formula, space group, case, method, result
monoclinic Zn₂BiLi₃O₆, C2/m, -, r²SCAN, bulk modulus B 109 GPa
monoclinic Nb₂TiC₂, C2/m, "double counting: fixed, bands: r2scan, kelvin: 600", "r2SCAN+DMFT at 600 K with a fixed double counting, paramagnetic", "paramagnetic DMFT band gap 0.0 eV; correlation-induced mass enhancement calculated with DMFT 1.10; linear specific-heat coefficient γ (DMFT, per f.u.) 5.3 mJ/(mol K²); largest screened local moment along one axis from paramagnetic DMFT 0.00 μB; largest instantaneous local magnetic moment along one axis from DMFT 1.68 μB"
hexagonal AlSc₂, P6₃/mmc, -, the RPA on formation and cohesion (on r2SCAN's orbitals), formation energy in the random phase approximation -0.38 eV per atom; cohesive energy in the random-phase approximation 4.07 eV per atom
orthorhombic SnLi₄Se₄, Pnma, -, r2SCAN+rVV10, bulk modulus B 30 GPa
tetragonal Ag₂Y₃, P4/mbm, spin polarization neglected, r²SCAN, mass per unit volume 6.13 g/cc; cohesive energy (E_coh) 3.83 eV per atom; DOS(EF) 1.638 per eV per atom
C14 Laves phase Fe₂Zr, -, (202̄3) surface, r²SCAN, surface energy per unit area 2.49 J m-2
rhombohedral CdPbF₆, R3̄, -, r²SCAN, calculated band-gap energy 3.06 eV
Zn2SiSe4, I-4, -, r²SCAN, modulus of elasticity in shear 28 GPa; Young's modulus E 70 GPa
orthorhombic Ga₄CoTh, Cmcm, -, r²SCAN, mass per unit volume 8.94 g/cc; ΔE vs. competing phases 9 meV per atom; cohesive energy (E_coh) 4.13 eV per atom; DOS(EF) 0.40 per eV per atom
orthorhombic Fe₅B₆, Cmmm, -, r²SCAN, magnetic polarization (J = μ_0M) from r2SCAN 1.23 T; magnetocrystalline anisotropy field from self-consistent r2SCAN calculations 0.9 T; upper bound on the magnetic energy product calculated self-consistently with r²SCAN 301 kJ/m³; hardness parameter κ from self-consistent r2SCAN calculations 0.62
monoclinic TeSe₂, C2, -, r2SCAN+rVV10, mass per unit volume 5.48 g/cc; ΔE vs. competing phases -5 meV per atom; cohesive energy (E_coh) 2.65 eV per atom
hexagonal AlFe₂Y, P6₃/mmc, -, r²SCAN, cell volume per atom 16.6 Å^3/atom
orthorhombic GaTcSc, Imma, (110) surface, r²SCAN, surface energy per unit area 1.85 J m-2
tetragonal BiSr₂, I4/mmm, (112) surface, r2SCAN+rVV10, electron work function 2.87 eV
orthorhombic BaSbO₂I, Cmcm, -, HSE, calculated band-gap energy 3.56 eV
cubic Ti₄Cu₃YO₁₂, Im3̄, -, r²SCAN, bulk modulus B 230 GPa